{"compound": "HF2⁻ attack on an YF2(H2O)-OY(OH)2(H2O) cluster representing Y2O3 with Y–O bond rupture in aqueous medium", "system": "pathway with the entering group first bound to the metal, at 1 M etchant with 3 more explicit waters", "method": "r²SCAN-D4/SMD//B3LYP-D4", "remark": "this method missed its lab check; the change with temperature is unreliable; another path, with a much lower barrier, may be taken instead; the metal has fewer neighbors than in many solids, so may react far more easily than its film; the metal may hold too few waters; ωB97M-V's barriers on metals are below measured ones; forms with a further bridge, which can be much lower, were left out", "lg(k/s⁻¹) per bond from Eyring theory at 80 °C and c(etchant) = 1 mol/L": 8.8}
{"compound": "anatase TiO2(001) with a terminal hydroxyl coverage of 4.7 OH/nm²", "system": "reaction O-H* + GaMe3 → O-GaMe2* + CH4 (first ligand exchange), surface cell area 1.28 nm²", "method": "rev-vdW-DF2//r²SCAN+rVV10", "remark": "r2SCAN+rVV10 missed its lab check on barriers", "energy barrier measured from the adsorbed state [eV]": 0.45, "transition-state energy relative to the separated reactants [eV]": -0.28, "Eb,rev referenced to the adsorbed products [eV]": 1.35}
{"compound": "one Sr atom on defect-free freestanding single-layer GaSe", "system": "adsorbed state, 64-atom supercell of the sheet", "method": "HSE06+rVV10 on r²SCAN+rVV10 geometries", "HOMO level, with the atom-side vacuum level as zero [eV]": -4.23, "lowest unoccupied level relative to vacuum on the atom side [eV]": -2.40}
{"compound": "Si0.75Ge0.25(001)/SiO2 interface with Si0.75Ge0.25 pseudomorphically strained to Si", "system": "Si dangling bond (backed by two Si and one Ge, a centre of the Pb family) near the interface, 0.9 Å into the Si0.75Ge0.25 from interface 1, total charge 0, reaction: Si-H + NH3 → Si-NH2 + H2", "method": "r²SCAN+rVV10 + transition-state theory with a kT/h prefactor", "remark": "one path at one site in one model; not checked against measurements", "log10 of the zero-point-energy-corrected forward reaction frequency in Hz (s⁻¹) at 125 °C": -3.9, "log10 of the zero-point-energy-corrected forward reaction frequency in Hz (s⁻¹) at 400 °C": 3.2, "log10 of the ZPE-corrected reverse rate constant in s⁻¹ at 125 °C": -4.1, "log10 of the ZPE-corrected reverse rate constant in s⁻¹ at 400 °C": 3.1}
{"compound": "tetragonal SrTiO3", "space_group": "#140", "system": "W(Ti) center, charge +1, spin 1/2, about C1 symmetry, nucleus: Ti with 6 O at 1.88 to 2.02 Å, 3.92 Å from the atom with the most spin", "method": "HSE06 hybrid DFT", "remark": "hardly checked against measurements for such a metal; much of the isotropic part may be the PAW potential's error; some of the distortion may be the host's own; the orbital term is left out, and may be large", "principal titanium-47 hyperfine parameter closest to zero [MHz]": 2.87, "intermediate-magnitude principal value of the ⁴⁷Ti hyperfine tensor [MHz]": 3.05, "⁴⁷Ti principal hyperfine coupling constant (largest in magnitude) [MHz]": 7.17, "core spin-polarisation contribution to the ⁴⁷Ti Fermi contact term [MHz]": 5.02}
{"compound": "the reaction SiClN(CH3)2* → SiN(CH3)2* + Cl* on Si-terminated HfSi(210) (axes b < c < a)", "method": "harmonic transition-state theory on rev-vdW-DF2", "remark": "this method missed its lab check on barriers", "log10(kf/s⁻¹) at 200 °C": 12.2, "log10(kf/s⁻¹) at 300 °C": 12.3, "log10(kf/s⁻¹) at 400 °C": 12.4, "log₁₀(k_−1/s⁻¹), reverse step, per site with θ = 1 for each reacting adsorbate, T = 300 °C": 9.1}
{"compound": "rhombohedral Bi2Te3", "system": "K(Bi) center, μi = μi(pure element) for every species", "method": "r²SCAN+rVV10 with HSE06 band edges", "remark": "not checked against measurements", "energy of defect formation with the Fermi level at the gap centre [eV]": -0.81, "stable charge state q at midgap EF [e]": -2}
{"compound": "pristine Pt(111)", "system": "ordered monolayer of the amine C10H6F17N (R-NH2 → RNH2*, R = 1H,1H,2H,2H-perfluorodecyl), 3.75 × 10¹⁴ molecules/cm², 1 per cell", "method": "BEEF-vdW on rev-vdW-DF2 geometries", "remark": "this kind of calculation missed its lab check; such changes were mostly too negative", "work function change upon coating [eV]": -1.97}
{"compound": "gaseous Si(allyl)(OMe)3", "system": "name: (allyl)trimethoxysilane", "method": "G0W0@ωB97X-D3(BJ)//ωB97X-D3(BJ)", "binding energy of the occupied level numbered 13 from the HOMO, degenerate sets counted once [eV]": 15.7, "binding energy of the occupied level numbered 14 from the HOMO, degenerate sets counted once [eV]": 16.2, "binding energy of the occupied level numbered 15 from the HOMO, degenerate sets counted once [eV]": 16.6, "binding energy of the occupied level numbered 16 from the HOMO, degenerate sets counted once [eV]": 17.9, "binding energy of the occupied level numbered 17 from the HOMO, degenerate sets counted once [eV]": 18.6}
{"compound": "Pca2₁ ZrO2 with 6.25% Eu on cation sites, compensated by vacancies on 1.56% of O sites", "system": "zero pressure, single Zr30Eu2O63 SQS realization, uniform (no nucleation or domain walls) switching through the tetragonal phase", "method": "r²SCAN+rVV10", "mean anion travel with respect to the cation sublattice [angstrom]": 0.518, "mean effective charge of an anion over its switching displacement [e]": -1.99}
{"compound": "Pca2₁ HfO2 with 12.5% Ce on the cation sites", "system": "(111) film, +2% biaxial strain, one Hf28Ce4O64 SQS, lowest-barrier unconstrained switching path found, 32 f.u.", "method": "DFT (PBEsol)", "remark": "not checked against measurements", "barrier height for polarization switching [meV per formula unit]": 29.9}
{"compound": "In-Ga-Zn oxide (amorphous, 2:1:3 metal atomic ratio)", "system": "O atom (neighbours Ga at 1.86 Å (which has 4 O), Zn at 1.96 Å (4 O), Zn at 2.05 Å (4 O), In at 2.26 Å (6 O)), defect-free quenched configuration #3", "method": "HSE06 ΔSCF on r²SCAN geometries", "remark": "not checked against measurements; a learned potential made the glass", "O 1s chemical shift in binding energy, referenced to the average of all O sites in the defect-free film [eV]": 0.62}